DFT results

Crystal, Symmetry, Method, Computed energy band gap [eV]
tetragonal Pd8Al, I4/mmm, HSE, 0.00